Stillinger-Weber (force field) gives HgZn4S5 (space group R3m) a lowest optical phonon frequency at Γ (imaginary shown as negative) of 38.09 cm⁻¹.